| formula | symmetry | theory | reciprocal of the direction-averaged inverse hole effective mass [m₀] |
|---|---|---|---|
| GaAlIn2S2Se2 | #6 | SCAN+rVV10 | 0.380 |